We ran GFN1-xTB (tight binding) on a neutral Zr vacancy in Zr2AgS4 (space group I41/amd) (28-atom cell) and found that its density of states within about 0.4 eV of the Fermi level is 0.331 states/eV per atom.
We ran MACE-MPA-0 (machine-learned potential) on a neutral Ga antisite on the P site (Ga_P) (next to 4 In) in orthorhombic In2GaP3 (space group Pmn21) (24-atom supercell, elemental reference states) and found that its defect formation energy is 1.3 eV.
We ran HISS on the cubic Ra2YMoO6(110) surface (space group Fm-3m) (6.0 Å thick film) and found that its work function is 3.2 eV.
When tetragonal Y4N3 (space group I4/mmm) is calculated with DFT-HSE06 (remark: doubtful: it includes the strain energy of another functional's geometry), the energy of formation is -1.5 eV/atom.
We ran GW (G0W0@HSE06) on monoclinic BaCaSr2Zn2Bi4 (space group Cm) and found that its calculated band gap is 0.3 eV.
We ran DFT-r2SCAN on Pt incorporated on the In sublattice (Pt_In) in thortveitite-type In2Ge2O7 (sublattice concentration 1/6) and found that its lattice constant a is 6.567 Å, its lattice constant b is 8.875 Å, its lattice constant c is 4.932 Å, its mean distance from the doped site to its 6 nearest neighbours is 2.140 Å and its change in volume per atom is -1.249 %.
When Ga substituting for Zn in Zr5ZnSn3 (space group P63/mcm) (1 in 4) is calculated with DFT-r2SCAN, the density of states within about 0.4 eV of the Fermi level is 0.646 states/eV per atom.
We ran PBEsol+U+SOC on PuOCl (space group P4/nmm) and found that its net moment is 1.6 μB/atom.